When Hf2N2Se (space group P6_3/mmc) is calculated with r2SCAN+SOC, the valence spin splitting is 0.00 meV, the valence spin splitting coefficient α is 0.00 eV Å, the conduction spin splitting is 0.00 meV and the conduction spin splitting coefficient α is 0.00 eV Å.

When K4IBr2Cl (space group Imma) is calculated with r2SCAN+SOC, the valence spin splitting is 0.00 meV, the valence spin splitting coefficient α is 0.00 eV Å, the conduction spin splitting is 0.00 meV and the conduction spin splitting coefficient α is 0.00 eV Å.

When Cs3Zn(NO3)I4 (space group Pnma) is calculated with r2SCAN+SOC, the valence spin splitting is 0.00 meV, the valence spin splitting coefficient α is 0.00 eV Å, the conduction spin splitting is 0.00 meV and the conduction spin splitting coefficient α is 0.00 eV Å.

When AsP3 (space group R3m) is calculated with r2SCAN+SOC, the valence spin splitting is 0.00 meV and the conduction spin splitting is 12 meV.

We ran r2SCAN+SOC on Rb4HBr2Cl (space group P2/m) and found that its valence spin splitting is 0.00 meV, its valence spin splitting coefficient α is 0.00 eV Å, its conduction spin splitting is 0.00 meV and its conduction spin splitting coefficient α is 0.00 eV Å.

We ran r2SCAN+SOC on LiMg6ScO8 (space group P4/mmm) and found that its valence spin splitting is 0.00 meV, its valence spin splitting coefficient α is 0.00 eV Å, its conduction spin splitting is 0.00 meV and its conduction spin splitting coefficient α is 0.00 eV Å.

When KInMo2O8 (space group Pnma) is calculated with r2SCAN+SOC, the valence spin splitting is 0.00 meV, the valence spin splitting coefficient α is 0.00 eV Å, the conduction spin splitting is 0.00 meV and the conduction spin splitting coefficient α is 0.00 eV Å.

We ran r2SCAN+SOC on Hg2PdF4 (space group Immm) and found that its valence spin splitting is 0.00 meV, its valence spin splitting coefficient α is 0.00 eV Å, its conduction spin splitting is 0.00 meV and its conduction spin splitting coefficient α is 0.00 eV Å.

We ran r2SCAN+SOC on C14H12O8Zn2 (space group I4_1/a) and found that its valence spin splitting is 0.00 meV, its valence spin splitting coefficient α is 0.00 eV Å, its conduction spin splitting is 0.00 meV and its conduction spin splitting coefficient α is 0.00 eV Å.

We ran r2SCAN+SOC on Rb3Ac3HfO8 (space group R-3m) and found that its valence spin splitting is 0.00 meV, its valence spin splitting coefficient α is 0.00 eV Å, its conduction spin splitting is 0.00 meV and its conduction spin splitting coefficient α is 0.00 eV Å.

When C16H13ClN2O3 (space group Cc) is calculated with r2SCAN+SOC, the valence spin splitting is 0.00 meV and the conduction spin splitting is 0.00 meV.

When K2TiTeO6 (space group R3) is calculated with r2SCAN+SOC, the valence spin splitting is 3 meV and the conduction spin splitting is 0.00 meV.

When K3Mg2AsO6 (space group C2/m) is calculated with r2SCAN+SOC, the valence spin splitting is 0.00 meV, the valence spin splitting coefficient α is 0.00 eV Å, the conduction spin splitting is 0.00 meV and the conduction spin splitting coefficient α is 0.00 eV Å.

We ran r2SCAN+SOC on GeAsP (space group P1) and found that its valence spin splitting is 21 meV and its conduction spin splitting is 16 meV.

When C2H6Cl4STe (space group P2_1/c) is calculated with r2SCAN+SOC, the valence spin splitting is 0.00 meV, the valence spin splitting coefficient α is 0.00 eV Å, the conduction spin splitting is 0.00 meV and the conduction spin splitting coefficient α is 0.00 eV Å.

When La4Se7S (space group P1) is calculated with r2SCAN+SOC, the valence spin splitting is 0.00 meV, the valence spin splitting coefficient α is 0.06 eV Å and the conduction spin splitting is 0.00 meV.